Crystal & System & Theory & Remark & Energy of adsorption, negative when adsorption is favorable [eV] \\
\hline
1,3-dimethylimidazol-2-ylidene adsorbed on amorphous SiO2 with 4.1 F per nm² & associative (non-dissociative) adsorption at 0.69 nm⁻² & RPBE-D3//r²SCAN+rVV10 & not checked against measurements; one small patch, and a learned potential made the glass; the surface is metastable, as it has a lower form & -1.33 \\